PBEsol+D3(BJ) predicts that CdCl2 (P-4m2) (remark: doubtful: it includes the strain energy of another functional's geometry) has a relative total energy (R-3m phase taken as zero) of 104.8 meV per atom.